Calculated properties

Crystal  Space group  Case  Functional  Cutoff frequency for 50% of the phonon heat transport in 100 nm grains [cm^-1]  Cutoff frequency for 90% of the phonon heat transport in 100 nm grains [cm^-1]
YSc3(BO3)4  P-1  at 600 K  r2SCAN  113  312
ZnBeSe2  Pmn21  600 K  r2SCAN  67  156
Ca2MgMoO6  P21/c  600 K  r2SCAN  87  314
AgIn5Se4S4  P-42m  600 K  r2SCAN+rVV10  35  80
LaAgO2  P63/mmc  600 K  r2SCAN  51  169
PtSeS  P21/m  600 K  r2SCAN+rVV10  81  136
Mn(PO4)F  P-1  at 600 K  r2SCAN+U  104  351
ZnBeTe2  Pmn21  300 K  r2SCAN+rVV10  67  115
Gd4Zr3O12  P1  at 300 K  r2SCAN  58  218
Ba2FeSbO6  Fm-3m  600 K  r2SCAN+U  90  298
Mg4MnO5  C2/m  600 K  r2SCAN+U  157  418
RbAuBr4 (rubidium tetrabromoaurate(III))  P21/c  300 K  r2SCAN+rVV10  21  52